DFT results

cubic YScW4 in F-43m was studied in r²SCAN, where its interband imaginary permittivity ε″ at 0.5 eV equals 103, its interband imaginary permittivity ε″ at 0.75 eV equals 54, its interband imaginary permittivity ε″ at 1 eV equals 32, its interband imaginary permittivity ε″ at 1.25 eV equals 22, its interband imaginary permittivity ε″ at 1.5 eV equals 19 and its interband imaginary permittivity ε″ at 2 eV equals 31.
tetragonal FeCo3 in I4/mmm was studied in r²SCAN, where its interband imaginary permittivity ε″ at 0.5 eV equals 33, its interband imaginary permittivity ε″ at 0.75 eV equals 28, its interband imaginary permittivity ε″ at 1 eV equals 29, its interband imaginary permittivity ε″ at 1.25 eV equals 25, its interband imaginary permittivity ε″ at 1.5 eV equals 23 and its interband imaginary permittivity ε″ at 2 eV equals 24.